DFT results

PBEsol + non-self-consistent spin-orbit coupling on rescaled r2SCAN geometries predicts that a freestanding 0.42 nm thick membrane with (10-11) surface orientation, made of Re (rhenium) [#194] (4-atomic-layer slab, Re-terminated on both sides with an unrelaxed first interlayer spacing of 0.35 Å) has an electronic density of states at the Fermi energy, N(EF) of 1.03 states/(eV atom). r2SCAN+rVV10 predicts that the reaction Zr* + F* + Hacac(g) → Zr(acac)* + HF(g) at a top Zr atom (originally bonded to 6 F; already out on the surface, 6.4 Å from its lattice site) on fluorinated monoclinic ZrO2(-111), with 18.0 F per nm² (in a rebuilt form of the surface, 1.33 nm² cell) (remark: not checked against measurements; includes a rearrangement of the surface; the surface has many rebuilt forms, and lower ones may exist; the surface is metastable, as it has a lower form) has a reaction energy ΔE for taking up the ligand of -0.89 eV. r2SCAN+rVV10 gives the reaction GeH3C4H9(g) → GeH2C4H9* + H* (dissociative adsorption) at neighbouring atoms of two dimers in one row (bare Si and bare Si) on clean Si(001)-2×1 (2.36 nm² cell) a zero-point energy correction to the activation barrier from the adsorbed state of -0.05 eV, a ΔZPE‡ relative to the separated reactants of -0.06 eV and a ΔZPE of adsorption prior to reaction of -0.01 eV. r2SCAN-D4//ωB97X-D3(BJ) predicts that the gas-phase dissociation TeMe(NHtBu) → TeMe + NHtBu (remark: not checked against measurements) has a bond dissociation energy (BDE) at 0 K of 1.84 eV. LAK on r2SCAN geometries predicts that an O atom (bonded to 2 Ga and 2 Zn; to 2 Ga and 1 Zn without the defect; 3.93 Å from the defect) at interstitial H (charge -1; as a hydroxyl; nearest metals Ga at 2.4 Å, Zn at 2.5 Å, Zn at 2.5 Å, Zn at 2.7 Å and Zn at 2.7 Å) in amorphous oxide of Ga and Zn in the atomic ratio 1:2 (remark: such values missed their lab check; a learned potential made the glass; metals trap two of the electrons, and in HSE06 such forms are almost never as stable as charge +1; includes a lasting rearrangement of the glass) has a ¹⁷O quadrupolar coupling constant C_Q of 2.89 MHz. r2SCAN on r2SCAN+rVV10 geometries gives a surface O atom (bonded to 2 Hf; level with the adsorbate-free surface's top heavy atom) beside reacted Cl2 (split into Cl (on Hf) and Cl (on O)) on bare monoclinic HfO2(001) (coverage 0.95 per nm²) (remark: the surface is metastable, as it has a lower form; other products may be lower) a Bader charge on O in the ground state of -1.21 e and a Bader charge of O with the core hole (hole charge included) of -0.72 e. r2SCAN gives CoAl [Pm-3m] (in tension along [110], other stresses relaxed) (remark: run without spin, though a magnetic state lies lower at the highest stress) a transverse strain ε_[001] under an applied tensile strain of 1% of -0.3 %, a transverse strain ε_[001] under an applied tensile strain of 2.5% of -0.7 %, a transverse strain ε_[001] under an applied tensile strain of 5% of -1.3 %, a transverse strain ε_[001] under an applied tensile strain of 7.5% of -1.7 % and a transverse strain ε_[001] under an applied tensile strain of 10% of -2.1 %. r2SCAN with half a core hole gives an O atom (neighbours Zn at 1.91 Å (which has 4 O), Zn at 1.93 Å (4 O), Zn at 1.95 Å (4 O)) in amorphous oxide of Ga and Zn in the atomic ratio 1:5 (no defects, quench #7, broadening = 1 eV, energy calibrated to expt. ZnO peak) (remark: not checked against measurements; a learned potential made the glass) an O K-edge absorption intensity at the top of peak 1 of 4 (as a cross section) of 0.79 Mb, a cross section at the 2nd of 4 maxima in the O K-edge NEXAFS of 0.98 Mb, a photoabsorption cross-section σ at the 3rd of 4 O K-edge peaks of 0.92 Mb and an O K-edge XAS intensity at the top of peak 4 of 4 (as a cross section) of 0.44 Mb. r2SCAN+rVV10 gives the etch step (*C)2CH2 + H(g) → (*C)CH3 + *C• (H• breaking the C-C back bond; once the site has reacted with 1 H2) on diamond(100)-(2×1), with one H on each dimer atom (1.01 nm² cell) (remark: not checked against measurements) a pre-reaction adsorption energy, negative for a bound state of -0.09 eV and an E(product) − E(separated reactants) of -0.14 eV. r2SCAN+rVV10 predicts that the reaction Pb* + 2 F* + C2H6(g) → Pb vacancy + PbF(C2H5)(g) + HF(g) at a top Pb atom (originally bonded to 7 F) on β-PbF2(111) surface (cell area 1.35 nm²) (remark: this method missed its lab check on which materials etch; may include a rearrangement of the surface; the vacancy's form may be peculiar to r2SCAN+rVV10) has a net reaction energy per atom removed of 4.49 eV. r2SCAN+rVV10 predicts that the reaction AlCl3(CO)* + CO(g) → AlCl3(CO)2* at a top Al atom (originally bonded to 3 O) on Al2O3(0001) (α phase, bare surface) (cell area 1.37 nm²) (remark: not checked against measurements; a state may be metastable; the last uptake includes an O atom's return to its site) has a reaction energy ΔE for taking up the ligand of -0.23 eV. RPBE on r2SCAN+rVV10 geometries gives a polar Pca2_1 ZrO2(001) slab between the (110) faces of two tungsten electrodes shorted together (8 cation planes thick, bcc W strained to fit the film, abrupt single-domain model, polarization counted from cubic fluorite, with 1/2 N added for each outermost cation at its top interface, at the top electrode) (remark: the same calculation in r2SCAN+rVV10 missed its lab check; includes any change in the interface's bonding) a change in electron Schottky barrier height on polarization reversal (P away from minus toward the electrode) of -0.01 eV. ωB97M-V/SMD//B3LYP-D4 with no outer waters predicts that aqueous [Hf(C6H5O7)(H2O)5]⁺ (square antiprismatic, singlet, ligand bound by 1 alcohol O and 2 carboxyl O, protonated at carboxyl O; ligand, in any protonation state: citrate) has a HOMO eigenvalue of -9.933 eV, a LUMO level (possibly a diffuse orbital) of 0.432 eV, a ΔG_solv (implicit solvent) of -620.8 kJ/mol and a total dipole moment (COM origin) of 31.95 D. collision-limit rate theory on ωB97M-V//ωB97X-D3(BJ) gives Ta(CH3)2F3 + Al(CH3)3 → Ta(CH3)3F2 + Al(CH3)2F (gas-phase ligand exchange) (remark: not checked against measurements; no saddle was found, and the real rate may be far lower) a log10 of an upper limit on the rate constant (cm³ molecule⁻¹ s⁻¹) at 100 °C in the high-pressure limit of -9.5, a log10 of an upper limit on the rate constant (cm³ molecule⁻¹ s⁻¹) at 200 °C in the high-pressure limit of -9.5, a log10 of an upper limit on the rate constant (cm³ molecule⁻¹ s⁻¹) at 300 °C in the high-pressure limit of -9.5 and a log10 of an upper limit on the rate constant (cm³ molecule⁻¹ s⁻¹) at 400 °C in the high-pressure limit of -9.4. PBEsol on r2SCAN+rVV10 geometries gives rutile-structured TiO2 with Ti-site co-substitution of 1 Be and 2 Sb per 16-f.u. supercell (space group P1, lowest-energy configuration sampled, fully relaxed at zero pressure, a ≤ b in the parent rutile frame) (remark: this method missed its lab check; the rutile cell is partly reconstructed; the rutile cell can't hold a distortion that may lower it) an optical dielectric constant along the a axis of 6.30, a high-frequency relative permittivity ε∞ in the b direction of 6.29 and a high-frequency relative permittivity parallel to the c axis of 7.42. optB86b-vdW on r2SCAN geometries predicts that interstitial tantalum (Ta_i) diffusion in WC (tungsten carbide) [#187] (remark: not checked against measurements) has a relative energy of the true interstitial configuration, referenced to the most stable configuration with the atom on a host site of 0.89 eV. BEEF-vdW on rev-vdW-DF2 geometries predicts that an ordered monolayer of the phosphonic acid C6H2F5O3P (R-PO(OH)2 → RPO3H* + H*, R = pentafluorophenyl, H* on a surface anion) on adsorbate-free GaN(10-10) (2.43 molecules/nm², 2 per cell) (remark: this kind of calculation missed its lab check; such changes were mostly too negative; protons moved, so the layer isn't quite the equation's product) has a change in work function after coating, taken as the vacuum-level step with band bending neglected of 1.94 eV. rev-vdW-DF2 predicts that a single Sc-for-Rh substitution 3.3 Å deep in Si-terminated RhSi(011) (MnP prototype) (crystal axes b, a, c in order of increasing length) (remark: this method missed its lab check on pure metals) has a substitution energy of Sc for Rh relative to bulk Sc and bulk Rh of 0.81 eV. HSE06 on r2SCAN+rVV10 geometries gives polar orthorhombic (Pca21) HfO2 with Al on 12.5% of the cation sites and compensating vacancies on 3.12% of the O sites (clamped to the polar phase's (111) plane at -2% biaxial strain, in its own lowest orientation, one quasi-random Hf28Al4O62 cell) (remark: not checked against measurements) a calculated band gap (counting any defect levels) of 5.37 eV. r2SCAN+rVV10 predicts that ferroelectric orthorhombic ZrO2 (space group Pca21) with 1.56% of the anion sites occupied by N and 1.56% by Cl (tetragonal-phase-mediated homogeneous ferroelectric switching, Zr32O62NCl supercell, zero external stress) has a mean anion displacement between the two polarization states, relative to the cations of 0.584 Å and an effective charge per anion over the polarization reversal path of -1.92 e. ωB97M-V/SMD//B3LYP-D4 predicts that the second intermediate formed when the Si–O bond of the SiO2 cluster model Si(OSiH3)F2–OSiH3 is cleaved by acid hydrolysis with H3O⁺ in water (6 further explicit waters, etchant at 1 mol/L, associative path; at this point: adduct) has a Wiberg bond index of the Si–O bond to the leaving group of 0.70, an IAO charge on the central Si atom of 1.94 e and an IAO-derived partial atomic charge on the O being displaced of -1.02 e. ωB97M-V/C-PCM//B3LYP-D4 predicts that the aqueous-phase oxidation of InCl2(H2O)-SbH2 (a model cluster for InSb) with Br2 at the In-Sb bond (microsolvated by 3 additional H2O, c(etchant) = 1 mol/L, oxidation in multiple steps) (remark: this method missed its lab check; no saddle was found, so a constrained structure stands in for it; in ωB97M-V/SMD it lies below a neighboring minimum, so is no barrier from that side; includes the metal's uptake of water; the metal may hold too few waters) has a G(TS1) − G(separated reactants) for Sb–Br formation and Br–Br scission at 25 °C of 9.4 kJ/mol. r2SCAN molecular dynamics gives the recoil ejection of Mo from the surface of initially adsorbate-free Mo(100) slab with S added at an areal density of 1.3 nm⁻² (surface-normal outward recoil, Er = 7.485 eV, Mo with 9 Mo-Mo / 1 Mo-S bonds to the surface, 1.42 Å below the topmost atom, lateral cell 0.79 nm², 0 K, one trajectory) a mag. moment on the Mo (atomic spheres, 160.99 fs) of 4.48 μB and a mag. moment on the Mo (atomic spheres, 207.7 fs) of 4.53 μB. r2SCAN+rVV10 gives an unsupported (110) slab of rutile TiO2 (space group P42/mnm) containing 4 cation layers (2×1 cell, 1 × (O → 2 Cl) on each face, 38 Å² cell) (remark: not checked against measurements) a mean cation–O bond length for 3-coordinate O at the surface of 1.97 Å and an average Bader charge of surface O_3c of -1.20 e.